(100) AlNaSi surface [P4/nmm], film thickness 12.3 Å by WC => DOS near EF (about ±0.2 eV) 0.110 states/eV per atom
(100) Ni8Ti surface [I4/mmm], film thickness 3.7 Å by DFT (PBEsol) => DOS near EF (about ±0.2 eV) 1.619 states/eV per atom, spin polarization ratio near the Fermi energy -64.22 %, maximum spin magnetic moment on a single atom 0.713 μB
IrNiSrZn [R3m] by HSEsol => DOS near EF (about ±0.2 eV) 0.381 states/eV per atom, average Fermi velocity 5.555 10⁵ m/s
Zr2TaRh [P4/mmm] by r2SCAN meta-GGA => DOS near EF (about ±0.2 eV) 0.783 states/eV per atom, average Fermi velocity 3.878 10⁵ m/s
AlBTa [Cmcm] by HISS => DOS near EF (about ±0.2 eV) 0.243 states/eV per atom
(110) FeTi4Zn surface [P4/mmm], film thickness 4.2 Å by DFT (PBEsol) => DOS near EF (about ±0.2 eV) 1.163 states/eV per atom, spin polarization ratio near the Fermi energy -0.08 %, maximum spin magnetic moment on a single atom 0.557 μB
(010) Au2Bi2Sn surface [P21/m], film thickness 4.3 Å by DFT (PBEsol) => DOS near EF (about ±0.2 eV) 0.243 states/eV per atom
(100) CuZr8 surface [I4/mmm], film thickness 18.9 Å by vdW-DF3-opt1 => DOS near EF (about ±0.2 eV) 1.331 states/eV per atom
(100) GeTa2 surface [Pnma], film thickness 6.8 Å by r²SCAN+SOC => DOS near EF (about ±0.2 eV) 0.593 states/eV per atom
AlMg3Y3Zn2, (10-10)-oriented slab, ~13 Å thick, indexed on the ordered crystal's axes, outermost Y replaced by La by optB88-vdW => DOS near EF (about ±0.2 eV) 0.604 states/eV per atom
Co2Pt, (001)-oriented slab, roughly 11 Å in thickness, outermost Co sites occupied by Rh by HSE06 hybrid DFT (remark: doubtful) => DOS near EF (about ±0.2 eV) 0.357 states/eV per atom, spin polarization ratio near the Fermi energy -40.67 %
Ba3Sr, (001) film, about 14 Å thick ({110} on the underlying cubic axes) by MS-PBEl => DOS near EF (about ±0.2 eV) 1.335 states/eV per atom